Relaxed structures from a DFT study of the gas-phase ligand exchange PtH2(MeCp)(CH3) + AlH3 → PtH3(MeCp) + AlH2(CH3)

They can include metastable forms and fragments. Learned potentials proposed many of the starting structures.

A free molecule (7 C, 12 H and 1 Pt atoms, singlet), relaxed in ωB97X-D3(BJ):
20
pbc="F F F"
Pt 0.714 -0.155 -0.951
C 0.323 -2.166 -0.77
H 0.794 -2.775 -1.553
H -0.766 -2.32 -0.82
H 0.691 -2.515 0.208
C -1.434 -0.396 1.654
H -1.912 0.148 2.484
H -0.821 -1.202 2.084
H -2.226 -0.855 1.046
C -0.597 0.539 0.831
C 0.762 0.905 1.094
H 1.361 0.564 1.937
C 1.167 1.848 0.09
H 2.144 2.325 0.019
C 0.075 2.049 -0.795
H 0.065 2.713 -1.658
C -1.02 1.236 -0.34
H -2.014 1.188 -0.783
H 2.126 -0.668 -1.318
H 0.567 -0.463 -2.46

A free molecule (6 C, 10 H and 1 Pt atoms, singlet), relaxed in ωB97X-D3(BJ):
17
pbc="F F F"
Pt -0.152 -1.413 0.312
C -1.127 1.826 0.715
H -0.919 2.864 0.406
H -2.169 1.594 0.452
H -1.025 1.769 1.807
C -0.176 0.886 0.033
C 1.111 0.492 0.516
H 1.566 0.82 1.45
C 1.724 -0.347 -0.478
H 2.715 -0.795 -0.414
C 0.814 -0.487 -1.556
H 0.982 -1.061 -2.467
C -0.371 0.265 -1.24
H -1.244 0.388 -1.878
H -0.842 -2.689 -0.234
H 0.423 -2.503 1.253
H -1.309 -1.609 1.323

The products' complex (1 Al, 7 C, 15 H and 1 Pt atoms, singlet), relaxed in ωB97X-D3(BJ):
24
pbc="F F F"
Pt 0.003 -0.629 -0.783
C -1.336 -2.531 2.267
H -0.339 -2.992 2.365
H -1.926 -3.16 1.579
H -1.821 -2.599 3.258
C 2.005 1.776 0.482
H 2.952 1.226 0.388
H 1.561 1.555 1.463
H 2.225 2.855 0.434
C 1.055 1.403 -0.616
C 1.389 0.808 -1.872
H 2.394 0.544 -2.2
C 0.182 0.673 -2.646
H 0.108 0.268 -3.654
C -0.895 1.164 -1.859
H -1.944 1.189 -2.149
C -0.365 1.601 -0.598
H -0.936 2.039 0.22
H 0.626 -1.372 0.434
H -1.271 -1.48 -0.494
Al -1.241 -0.661 1.673
H -0.175 0.302 2.397
H 0.347 -2.048 -1.32
H -2.6 0.069 1.232

The reactants' complex (1 Al, 7 C, 15 H and 1 Pt atoms, singlet), relaxed in ωB97X-D3(BJ):
24
pbc="F F F"
Pt 0.127 0.543 -0.857
C -0.693 2.013 0.355
H 0.121 2.656 0.719
H -1.428 2.627 -0.179
H -1.188 1.526 1.207
C 0.643 -0.545 2.264
H 1.13 -1.317 2.88
H -0.445 -0.631 2.399
H 0.968 0.44 2.627
C 1.003 -0.734 0.822
C 0.342 -1.598 -0.1
H -0.507 -2.24 0.128
C 1.015 -1.507 -1.371
H 0.742 -2.053 -2.273
C 2.087 -0.59 -1.233
H 2.783 -0.295 -2.018
C 2.069 -0.081 0.111
H 2.778 0.626 0.541
H 0.385 1.812 -1.711
H -1.096 0.721 -1.823
Al -2.511 -0.258 -0.663
H -3.393 0.991 -1.121
H -2.439 -0.559 0.909
H -2.492 -1.548 -1.612

An intermediate (1 Al, 7 C, 15 H and 1 Pt atoms, singlet), relaxed in ωB97X-D3(BJ):
24
pbc="F F F"
Pt -0.161 -1.495 0.365
C -0.281 0.336 1.813
H 0.718 0.178 2.231
H -0.866 0.564 2.74
H -0.29 1.259 1.225
C -0.618 1.727 -2.056
H -1.32 2.093 -1.287
H -1.197 1.165 -2.802
H -0.175 2.612 -2.54
C 0.443 0.877 -1.43
C 0.612 -0.501 -1.593
H 0.148 -1.098 -2.38
C 1.669 -0.943 -0.676
H 2.305 -1.809 -0.872
C 2.2 0.283 -0.09
H 3.014 0.315 0.637
C 1.468 1.357 -0.536
H 1.575 2.393 -0.209
H 0.104 -2.459 1.532
H -0.008 -2.79 -0.483
Al -2.084 -0.713 1.749
H -2.447 -1.446 3.106
H -1.663 -2.095 0.567
H -3.145 0.19 0.988
